Computed values

* Hf₃Mn₂Ru intermetallic (Cmmm, #65): DFT-r2SCAN B0 147 GPa
* Mn₂Pt₅In intermetallic (Pbam, #55): DFT-r2SCAN μ_0M_s 0.87 T, spin polarization ratio at the Fermi level 34 %
* barium zinc iridium oxide (Ba₄ZnIr₃O₁₂) (R3̄m, #166): DFT-r2SCAN electronic density of states N(EF) with SO coupling 0.54 per eV per atom
* CeF₂LaS₂ (P4mm, #99): r²SCAN shifted to the HSE06 gap n(0) 2.18, high-frequency dielectric constant ε∞ 4.75, optical constant n at 589 nm 2.30, long-wavelength Δn 0.155, optical anisotropy Δn (589 nm) 0.315, direct absorption onset at α = 1 μm⁻¹ 2.19 eV